| compound | symmetry | functional | density of states within about 0.4 eV of the Fermi level [states/eV per atom] |
|---|---|---|---|
| As5Ta3 | #63 | PBEsol | 0.481 |